First-principles data

| crystal | symmetry | system | functional | electron band mass [m_0] |
|---|---|---|---|---|
| C10H12N2 | P21/c | at 1 GPa | r2SCAN+rVV10 | 1.26 |
| CaSrSc₄O₈ | P-31m | - | SCAN+rVV10 | 0.47 |
| nitronium nitrate (N₂O₅) | P6₃/mmc | under 1 GPa | rev-vdW-DF2 | 8.24 |
| Ca₃YNP₂ | Immm | - | GGA-PBEsol | 0.24 |
| Ca3Ga3Si2SbO14 | P321 | - | r²SCAN | 0.46 |
| Tl₂VSCl₅ | I4mm | - | rMS-RPBEl | 2.40 |
| ordered MgSe₀.₁₂₅Te₀.₈₇₅ | Pmm2 | +4.5% strain along the [010] axis, no transverse cell relaxation | r²SCAN | 0.21 |
| Al₈PAs₃Sb₄ | C2 | +0.75% [010] uniaxial strain | r²SCAN | 0.34 |
| Lu₂Si₂O₇ | C2/m | +2.25% shear deformation between [001] and [010] | HSE | 0.47 |
| pyrochlore Lu₂Pt₂O₇ | - | (111) plane strained biaxially by -1.2% | mBJ | 1.30 |
| K5AgO2Se | P4/mmm | +2% uniaxial strain along [001], other dimensions held | GGA-PBEsol | 0.52 |
| B2 CsBr | - | (110) plane strained biaxially by -2.4% | DFT-LDA | 0.50 |